DFT results

Compound & Space group & Theory & Theoretical band gap [eV] \\
\hline
Pd$_3$Se$_2$S$_4$ & #2 & HSE06 & 1.76 \\